compound, symmetry, system, theory, remark, result
Zn3MoN4, Pmn21, -, "a photodiode's simulation (drift-diffusion, with HSE06's gap and AMSET on r2SCAN's bands)", "for evenly absorbed light, since the calculation absorbs none", photodiode f_3dB 1.60 GHz; photocurrent density at saturation 401.1 A/cm²
MgZrO3, R-3, -, HSE, -, calculated energy gap 6.23 eV
KLaO2, R-3m, -, HSE, -, calculated direct band gap 5.22 eV
Ga3PdSr, No. 63, -, r²SCAN, -, heat of formation -0.66 eV/atom
PbGeO3, No. 148, -, r2SCAN+rVV10, -, magnetization M 0.00 Bohr magnetons per atom
In4NiCa, No. 63, -, "r2SCAN+rVV10, for the best-conducting or the mean polarisation", -, lowest plasmon energy ħω_p (highest-conductivity or averaged polarization) 11.79 eV
Cs2SiSe4, C2/m, (31-2) surface, r2SCAN+rVV10, -, surface energy per unit area 0.28 J m-2
β-Sr2SiO4, No. 14, -, r²SCAN, -, magnetization M 0.00 Bohr magnetons per atom
VLiOF3, No. 4, -, r2SCAN+U, the magnetic order is undecided, magnetization M 0.17 Bohr magnetons per atom
ZnSrB2O5, No. 5, -, HSE, -, calculated direct band gap 6.05 eV
ZnCaTeS, No. 160, (01-18) slab, r²SCAN, -, surface energy per unit area 0.42 J m-2
LiSc2Mg8, C2/m, -, r²SCAN, -, "r2SCAN square-wire resistivity ρ (w = 8 nm, T = 300 K, any SOC correction included) 38.9 μΩ-cm; electron transport relaxation time τ_tr at 300 K (Drude model, r2SCAN, incl. any SOC correction) 14.4 fs; electrical resistivity due to phonon scattering at 77 K in the Ziman approximation, using r2SCAN with any correction for spin-orbit interaction 3.68 μΩ-cm; bare plasma frequency from the r2SCAN functional, after any correction for spin-orbit effects 3.71 eV; r2SCAN phonon-limited temperature coefficient of resistivity α at 300 K with any correction for spin-orbit coupling 0.368 % per K; ratio of the largest to the smallest principal resistivity 1.40"
PtRhSr6, No. 163, -, r²SCAN, -, crystallographic density D_x 4.10 g/cc; decomposition energy ΔE_d (compound minus competing phases) 1 meV/atom; cohesion energy 3.11 eV/atom; total DOS at the Fermi energy 0.59 per eV per atom
In3Pd2K, No. 63, -, r2SCAN+rVV10, -, heat of formation -0.43 eV/atom
ordered Mg1.5Hg0.5Au, No. 123, -, r²SCAN, -, crystallographic density D_x 10.06 g/cc; decomposition energy ΔE_d (compound minus competing phases) -2 meV/atom; cohesion energy 2.56 eV/atom; total DOS at the Fermi energy 0.27 per eV per atom
BiNa7O6, No. 146, -, "r2SCANh, of the electrons alone, at long wavelengths", -, refractive index anisotropy (Δn) 0.007; index of refraction (n) 1.742
NiY3Ge3, No. 12, -, r²SCAN, -, V/N 20.6 A^3/atom
ordered Hf0.125Zr0.875, No. 187, (11-21) slab, r²SCAN, -, surface energy per unit area 1.90 J m-2
RuTa4, No. 87, -, r²SCAN, -, heat of formation -0.26 eV/atom
ilmenite-type MnZnO3, -, -, HSE, -, calculated energy gap 3.36 eV
MnCa5O6, No. 12, -, r2SCAN+U, -, maximum magnetic moment on an individual atom 4.35 μB; magnetization 0.00 T; energy advantage of parallel spin alignment over the best alternative arrangement -2 meV per magnetic atom
CdKAs, No. 129, -, r2SCAN+rVV10, -, magnetization M 0.00 Bohr magnetons per atom
Al2Nb3TiC2, No. 156, -, r²SCAN, -, V/N 14.3 A^3/atom
NiBSe3, C2/m, -, r2SCAN+rVV10, -, magnetization M 0.00 Bohr magnetons per atom